Calculated properties

The band of the Si-H stretch of SiH bonded to two Cl and Ge (one mode per cell) at the reacting site after the step SiH2Cl2(g) → SiHCl2* + H* (at the two atoms of one dimer (bare Ge and bare Ge)) on clean Ge(001)-2×1 (2.6 nm² cell) was studied in r²SCAN+rVV10 (remark: the product may have lower forms), where its ω_harm equals 2207 cm⁻¹, its anharmonic frequency (Morse estimate) equals 2127 cm⁻¹ and its ν̃_harm with H replaced by ²H equals 1589 cm⁻¹.
The band of the antisymmetric Hf-O stretch of O bonded to three Hf and Mo (mixed with the Hf-O stretch of O bonded to Hf and Mo; Mo-O stretch of O bonded to three Hf and Mo; one mode per cell) at the reacting site before the step O-MoO2Cl* + H2O → O-MoO2(OH)* + HCl (earlier: MoO2Cl2 binds at O-H and loses Cl as HCl) on hydroxylated m-HfO2(-111) (2.3 terminal OH and 2.3 μ-OH per nm²) (lateral cell size 1.3 nm²) was studied in r²SCAN+rVV10 (remark: such values missed their lab check in r2SCAN+rVV10; less sure, as it couples to atoms that were held), where its ω_harm equals 539 cm⁻¹.